Computed values

| Formula | Symmetry | Functional | Result |
|---|---|---|---|
| Sc3PdAl2 | P4/mmm | DFT-r2SCAN | ε″ (interband, 3 eV) 11; ε″ (interband, 5 eV) 9.5 |
| CaSi2 | P4_332 | DFT-r2SCAN | ε″ (interband, 3 eV) 26; ε″ (interband, 5 eV) 9.8 |
| Mg5Pt4Ge | P4/mmm | DFT-r2SCAN | ε″ (interband, 3 eV) 6.0; ε″ (interband, 5 eV) 5.1 |
| Ba2PdNbO6 | Fm-3m | DFT-r2SCAN | ε″ (interband, 0.5 eV) 17; ε″ (interband, 0.75 eV) 9.8; ε″ (interband, 1 eV) 1.9; ε″ (interband, 1.25 eV) 0.30; ε″ (interband, 1.5 eV) 0.32; ε″ (interband, 2 eV) 0.62 |
| ordered In0.5Ga0.5 | P2_1/m | DFT-r2SCAN | ε″ (interband, 0.5 eV) 69; ε″ (interband, 0.75 eV) 62; ε″ (interband, 1 eV) 51; ε″ (interband, 1.25 eV) 53; ε″ (interband, 1.5 eV) 54; ε″ (interband, 2 eV) 25 |
| TiAlB4 | Immm | DFT-r2SCAN | ε″ (interband, 3 eV) 15; ε″ (interband, 5 eV) 11 |
| AgAuSn6 | R-3 | DFT-r2SCAN | ε″ (interband, 0.5 eV) 168; ε″ (interband, 0.75 eV) 118; ε″ (interband, 1 eV) 70; ε″ (interband, 1.25 eV) 51; ε″ (interband, 1.5 eV) 38; ε″ (interband, 2 eV) 21 |
| TaNbW | Fmm2 | DFT-r2SCAN | ε″ (interband, 3 eV) 19; ε″ (interband, 5 eV) 20 |
| Sc2HfPd3Ge3 | Amm2 | DFT-r2SCAN | ε″ (interband, 3 eV) 14; ε″ (interband, 5 eV) 9.7 |
| MgTi2Rh3 | P4/mmm | DFT-r2SCAN | ε″ (interband, 0.5 eV) 73; ε″ (interband, 0.75 eV) 43; ε″ (interband, 1 eV) 31; ε″ (interband, 1.25 eV) 28; ε″ (interband, 1.5 eV) 24; ε″ (interband, 2 eV) 17 |
| HfRh2Au | P4/mmm | DFT-r2SCAN | ε″ (interband, 3 eV) 28; ε″ (interband, 5 eV) 10 |
| Ag4In2Ga5 | Immm | DFT-r2SCAN | ε″ (interband, 0.5 eV) 158; ε″ (interband, 0.75 eV) 138; ε″ (interband, 1 eV) 84; ε″ (interband, 1.25 eV) 64; ε″ (interband, 1.5 eV) 44; ε″ (interband, 2 eV) 23 |
| SrYMg2 | P4/mmm | DFT-r2SCAN | ε″ (interband, 3 eV) 9.0; ε″ (interband, 5 eV) 3.1 |
| GaAlBi | P-1 | DFT-r2SCAN | ε″ (interband, 3 eV) 15; ε″ (interband, 5 eV) 3.9 |
| ordered SrSn0.5Si0.5 | Amm2 | DFT-r2SCAN | ε″ (interband, 3 eV) 14; ε″ (interband, 5 eV) 5.4 |
| ordered MgIn0.5Ga0.5 | P4/mmm | DFT-r2SCAN | ε″ (interband, 0.5 eV) 19; ε″ (interband, 0.75 eV) 16; ε″ (interband, 1 eV) 27; ε″ (interband, 1.25 eV) 24; ε″ (interband, 1.5 eV) 13; ε″ (interband, 2 eV) 29 |
| AuGaSn | F-43m | DFT-r2SCAN | ε″ (interband, 3 eV) 10; ε″ (interband, 5 eV) 4.7 |
| YZr4Zn5 | P4/mmm | DFT-r2SCAN | ε″ (interband, 3 eV) 15; ε″ (interband, 5 eV) 6.3 |
| Pd2Pt3Cu2 | C2/m | DFT-r2SCAN | ε″ (interband, 3 eV) 10; ε″ (interband, 5 eV) 4.9 |
| Sc8CSe4S3 | R-3m | DFT-r2SCAN | ε″ (interband, 0.5 eV) 41; ε″ (interband, 0.75 eV) 28; ε″ (interband, 1 eV) 17; ε″ (interband, 1.25 eV) 13; ε″ (interband, 1.5 eV) 10; ε″ (interband, 2 eV) 4.9 |
| Ba3Au4 | Cmcm | DFT-r2SCAN | ε″ (interband, 0.5 eV) 42; ε″ (interband, 0.75 eV) 28; ε″ (interband, 1 eV) 22; ε″ (interband, 1.25 eV) 19; ε″ (interband, 1.5 eV) 17; ε″ (interband, 2 eV) 13 |
| PdInSn3 | C2/m | DFT-r2SCAN | ε″ (interband, 3 eV) 13; ε″ (interband, 5 eV) 4.5 |
| Sc2CS | P6_3/mmc | DFT-r2SCAN | ε″ (interband, 3 eV) 7.6; ε″ (interband, 5 eV) 7.8 |
| Mg3IrSi3 | C2/m | DFT-r2SCAN | ε″ (interband, 0.5 eV) 39; ε″ (interband, 0.75 eV) 31; ε″ (interband, 1 eV) 24; ε″ (interband, 1.25 eV) 19; ε″ (interband, 1.5 eV) 18; ε″ (interband, 2 eV) 18 |